First-principles data

AMSET without the carriers' screening of phonons (r2SCAN's bands fitted to HSE06's, with spin-orbit coupling) predicts that SrCu<sub>2</sub>SiTe<sub>4</sub> (I-42m) (temperature: 600, bands: hse06, carriers: electrons, doping: 19) has an AMSET-calculated electron mobility μ<sub>e</sub> at 600 K of 40 cm²/(V s), an AMSET electron mobility along the second-best axis at 600 K of 40 cm²/(V s), a fraction of electron scattering due to polar phonons in the pure crystal at 600 K of 97 %, a Fröhlich scattering rate for electrons in the pristine material at 600 K of 107.8 per ps, an electron drift mobility μ computed using AMSET at a carrier density of 10¹⁹ cm⁻³ and 600 K of 36 cm²/(V s) and an AMSET n-type conductivity at 600 K for n = 10¹⁹ cm⁻³ of 58 S/cm.